DFT results

| Formula | Symmetry | Functional | Speed of sound (shear waves, polycrystal) [km s⁻¹] | Elastic-constant Debye temperature TD [K] |
|---|---|---|---|---|
| SnGe3S6Se2 | P1 | DFT (PBEsol) | 1.732 | 194.5 |
| N2 Nb1 Ta1 | Pc | DFT (PBEsol) | 4.703 | 702.8 |
| Al1 In3 N4 | P-43m | SevenNet-l3i5 (machine-learned potential) | 3.130 | 427.2 |
| Mg2Zn3CdO6 | Cm | DFT (PBEsol) | 2.678 | 387.6 |
| S1 Se3 Te2 Zn6 | C2 | PET-OMAD-S+D3(BJ) (machine-learned potential) | 2.191 | 257.7 |
| Ba1 Ca2 F8 Sr1 | P2/m | DFT (PBE) | 2.822 | 372.9 |
| As1 B1 Ga1 N1 | Cm | DFT (PBEsol) | 4.103 | 583.1 |
| Pt1 S4 Se4 Sn3 | C2/m | PET-OMat-S (machine-learned potential) | 2.067 | 232.0 |
| Ba3 O9 Sn1 Zr2 | P-3m1 | MACE-MPA-0 (machine-learned potential) | 3.653 | 488.3 |
| ZnCd2Hg3S3Te3 | Cm | Stillinger-Weber (force field) | 1.850 | 202.5 |
| Al3 O6 Sc1 | R3 | rigid-ion Morse (force field) | 5.289 | 839.3 |
| Ca4 O1 Se3 | Pm-3m | DFT (PBEsol) | 3.234 | 374.9 |
| Ag1 Hg5 Sc1 Zr1 | Amm2 | MACE-MPA-0 (machine-learned potential) | 1.356 | 163.2 |
| Al4 As3 P1 | Pm-3m | GFN1-xTB (tight binding) | 2.856 | 373.5 |
| Nb1 O10 P2 Ta1 | P4mm | DFT (PBE) | 3.503 | 499.9 |
| Cs2 F5 Ga1 H1 Li1 | Cm | PET-MAD-S 1.6 (machine-learned potential) | 1.668 | 216.0 |